Simulation summary

At the rev-vdW-DF2 level, rhombohedral PbTiS3 in R3m (+1% uniaxial strain along [11-20]) shows an energy relative to the unstrained cell of 0.533 meV/atom and a uniaxial stress, positive in tension of 0.841 GPa.

At the CHGNet 0.3.0+D3(BJ) (machine-learned potential) level, trigonal InAlN2 in P3m1 (+0.75% uniaxial strain along [0001]) shows an energy relative to the unstrained cell of 0.416 meV/atom and a uniaxial stress, positive in tension of 1.290 GPa.

According to r²SCAN, cubic LaAlO3 in Pm-3m (-1% biaxial strain in the (111) plane) has an energy relative to the unstrained cell of 3.417 meV/atom and a mean in-plane stress, positive in tension of -5.130 GPa.

At the PET-OMAD-S (machine-learned potential) level, Ta2WC3 in C2/m (+2.4% uniaxial strain along [010]) shows an energy relative to the unstrained cell of 6.507 meV/atom and a uniaxial stress, positive in tension of 8.099 GPa.

According to rigid-ion Morse (force field), orthorhombic BaCaTi2O6 in Imm2 (+2% biaxial strain in the (001) plane) (remark: doubtful) has an energy relative to the unstrained cell of 10.27 meV/atom and a mean in-plane stress, positive in tension of 6.559 GPa.

According to GFN1-xTB (tight binding), orthorhombic SiGe in Pmma (+0.5% biaxial strain in the (001) plane) has an energy relative to the unstrained cell of 0.411 meV/atom and a mean in-plane stress, positive in tension of 0.574 GPa.

According to Tersoff (force field), monoclinic Ge2Si in C2/m (+1% biaxial strain in the (001) plane, other dimensions held) has an energy relative to the unstrained cell of 2.679 meV/atom and a mean in-plane stress, positive in tension of 1.934 GPa.

At the PET-OMat-S (machine-learned potential) level, orthorhombic V2HfTa2C5 in Immm (+1.6% biaxial strain in the (010) plane, other dimensions held) shows an energy relative to the unstrained cell of 11.18 meV/atom and a mean in-plane stress, positive in tension of 9.976 GPa.

At the PET-OMat-S+D3(BJ) (machine-learned potential) level, rhombohedral In2S3 in R-3m (+1.5% biaxial strain in the (0001) plane) shows an energy relative to the unstrained cell of 4.080 meV/atom and a mean in-plane stress, positive in tension of 1.940 GPa.

According to MACE-MPA-0 (machine-learned potential), Co2Ir2NiCu3 in P1 (-0.8% biaxial strain in the (001) plane) has an energy relative to the unstrained cell of 2.008 meV/atom and a mean in-plane stress, positive in tension of -3.322 GPa.

According to GFN1-xTB (tight binding), zinc-blende GaP in F-43m (-2% uniaxial strain along [110]) has an energy relative to the unstrained cell of 2.983 meV/atom and a uniaxial stress, positive in tension of -2.170 GPa.

At the PBE+D3(BJ) level, CdHgBr2I2 in P-4m2 (+3% biaxial strain in the (001) plane) shows an energy relative to the unstrained cell of 3.280 meV/atom and a mean in-plane stress, positive in tension of 0.477 GPa.